Simulation summary

the yttrium scandium indium nitride YScIn2N4 (Pmm2) (uniaxial strain ∥ [100]: +1.6%, transverse dimensions constant) was studied in mBJ (remark: doubtful), where its hole mass (harmonic mean over directions) equals 0.784 m_e. Within PBE, CdNaAgSnSe4 (C2) (at 2 GPa) (remark: doubtful) is found to have a hole mass (harmonic mean over directions) of 0.665 m_e. Within rev-vdW-DF2, ordered W0.5Mo0.5SSe (Pm) ((001) biaxial strain, ε = +1%) is found to have a hole mass (harmonic mean over directions) of 0.729 m_e. Within PBEsol, STAS (Sr3Al3Si2TaO14) (remark: doubtful) is found to have a hole mass (harmonic mean over directions) of 2.808 m_e. Within PBE+D3(BJ), Hg3S2Se (C2) is found to have a hole mass (harmonic mean over directions) of 1.710 m_e, a shear modulus (Hill average) of 14.18 GPa, a Young's modulus (Hill average) of 35.67 GPa, a Poisson's ratio (Hill average) of 0.258 and a longitudinal speed of sound in a polycrystal of 2.275 km/s. YLuSi2O7 (C2/m) was studied in revTPSS (remark: doubtful), where its hole mass (harmonic mean over directions) equals 2.598 m_e. Within PBEsol, ScIn3N4 (Cm) (+2.4% biaxial strain in the (001) plane, other dimensions held) (remark: doubtful) is found to have a hole mass (harmonic mean over directions) of 0.306 m_e and an energy relative to the unstrained cell of 15.46 meV/atom. Within revPBE, the magnesium hafnium oxide MgHfO3 (C2/m) is found to have a hole mass (harmonic mean over directions) of 2.979 m_e. Within GFN1-xTB (tight binding), ordered Mo0.25W0.75S2 (Imm2) ((001) biaxial strain, ε_∥ = +1.6%, ε_⊥ = 0) is found to have a hole mass (harmonic mean over directions) of 0.816 m_e, an energy relative to the unstrained cell of 3.893 meV/atom and a mean in-plane stress, positive in tension of 2.154 GPa. Within r2SCAN, Hf2ZrSiO8 (Cmmm) is found to have a hole mass (harmonic mean over directions) of 2.248 m_e. Within PBEsol, the indium gallium aluminum nitride In3GaAl2N6 (P3m1) (uniaxial strain ε = +1.5% along [1-100]) is found to have a hole mass (harmonic mean over directions) of 0.502 m_e, an energy relative to the unstrained cell of 1.768 meV/atom and a uniaxial stress, positive in tension of 3.005 GPa. Within r2SCAN, the lead tin titanium oxide Pb2SnTiO6 (Fm-3m) is found to have a hole mass (harmonic mean over directions) of 0.568 m_e. ordered SnS1.5Se0.5 (Imm2) (uniaxial strain ε = -1.2% along [100]) was studied in LDA (remark: doubtful), where its hole mass (harmonic mean over directions) equals 0.516 m_e. Within PBE, AlGe2TaO6 (Fm-3m) (remark: doubtful) is found to have a hole mass (harmonic mean over directions) of 0.668 m_e. ordered Cd0.4Zn0.6S0.6Se0.4 (R3m) was studied in PBEsol, where its hole mass (harmonic mean over directions) equals 0.283 m_e. NaCs3H4 (Pmmm) was studied in PBE (remark: doubtful), where its hole mass (harmonic mean over directions) equals 0.658 m_e.